When the initial uptake of methylsilane with no inhibitor on pristine p(2×2) Si(100) with tilted dimers versus an amorphous HfO2 surface with a coverage of 6.7 OH per nm² (partial pressure of the precursor: 10 Pa) is calculated with transition-state theory on rev-vdW-DF2//r2SCAN+rVV10 (no better than guessing on published processes) (remark: this method missed its lab check on sticking probabilities; first steps on ideal surfaces, not a film's selectivity; one patch of a glass that a learned potential made; this approach missed its lab check on selectivity; uptake on bare Si may be too low), the log10 of the uptake-rate selectivity for bare Si over HfO2 at 400 °C is 3.2 and the log10 of the uptake-rate selectivity for bare Si over HfO2 at 500 °C is 2.6.